First-principles data

According to r2SCAN+rVV10, a (0 1 0) slab of monoclinic Nb₂O₈W (P2₁/m) has a surface energy of 0.99 J/m2.

According to r2SCAN, a (2 1 1) slab of tetragonal Ga₆PtRb (P4/mmm) has a surface energy of 0.68 J/m2.

According to r2SCAN, a (1 0 1) slab of tetragonal Ag₃GaSc₄ (P4/mmm) has a surface energy of 1.37 J/m2.

According to r2SCAN, a (1 1 0) slab of orthorhombic Fe₂N₃P (Cmc2₁) has a surface energy of 1.43 J/m2.

According to r2SCAN, a (1 0 2) slab of tetragonal O₂SbY₂ (I4/mmm) has a surface energy of 0.85 J/m2.

At the r2SCAN level, a (1 1 -2) slab of triclinic Ag₅CuO₈V₂ (P1) shows a surface energy of 0.47 J/m2.

According to r2SCAN+rVV10, the (011) surface of BaYAuTe3 (Cmcm) has a surface energy of 0.48 J/m2.

According to r2SCAN, a (3 1 0) slab of cubic Pt₃Sb₄Th₃ (I-43d) (remark: may be polar) has a surface energy of 1.32 J/m2.

At the r2SCAN level, a (3 1 0) slab of monoclinic Ge₄Pd₂Th₃ (C2/m) shows a surface energy of 1.13 J/m2.

At the r2SCAN level, a (2 1 3) slab of tetragonal AgCuGeSe₄Zn (I-4) (remark: may be polar) shows a surface energy of 0.47 J/m2.

At the r2SCAN+rVV10 level, a (0 0 1) slab of orthorhombic CuSe₄Tl₂V (Fddd) shows a surface energy of 0.18 J/m2.

According to r2SCAN, a (3 0 1) slab of tetragonal AlPt₈ (I4/mmm) has a surface energy of 1.70 J/m2.

According to r2SCAN, a (0001) slab of hexagonal ordered GeTe₀.₅Se₀.₅ (P6₃mc) has a surface energy of 0.05 J/m2.

According to r2SCAN, a (0 0 1) slab of tetragonal BePdSe₂ (P4₂/mmc) has a surface energy of 0.71 J/m2.

At the r2SCAN level, a (1 0 0) slab of orthorhombic Co₂Fe₂NO₃ (Cmm2) (remark: perhaps lowered by a distortion) shows a surface energy of 1.09 J/m2.

At the r2SCAN+rVV10 level, a (1 0 3) slab of monoclinic C₈O₁₅S (P2₁) shows a surface energy of 0.13 J/m2.

According to r2SCAN, the (10-14) surface of Dy2O3 (R-3c) has a surface energy of 1.47 J/m2.

According to r2SCAN, a (0001) slab of H-phase AlNTi₂ has a surface energy of 2.37 J/m2.

At the r2SCAN+rVV10 level, a (0 0 1) slab of monoclinic Ba₂F₅Tl (Cm) shows a surface energy of 0.18 J/m2.

At the r2SCAN level, a (2 1 1) slab of cubic Ni₂SiTa₃ (Fd-3m) (without spin polarization) shows a surface energy of 2.84 J/m2.

At the r2SCAN level, the (012) surface of BiAlO3 (Pmc21) shows a surface energy of 1.02 J/m2.

According to r2SCAN, the (102) surface of BeSiP2 (I-42d) has a surface energy of 1.27 J/m2.

According to r2SCAN+rVV10, a (3 1 1) slab of zincblende BP (F-43m) (remark: may be polar) has a surface energy of 2.42 J/m2.

According to r2SCAN+rVV10, a (3 1 1) slab of cubic Cd₄In₄IrLi₃Pd₄ (Fm-3m) has a surface energy of 1.33 J/m2.